Simulation summary

[r2SCAN] BaSnTi2O6 (barium tin titanium oxide) in Cm (remark: doubtful): harmonic mean of the directional hole effective masses = 2.204 mₑ
[r2SCAN] Sc6IrTeSe in P-62c: average volume per atom = 21.2 Å³/atom
[LDA] intermetallic Zn2InSn2 in I4/mmm: DOS within ~0.2 eV of EF = 0.380 states/eV per atom
[mBEEF] intermetallic Ti4CoHg in P4/mmm: average volume per atom = 16.1 Å³/atom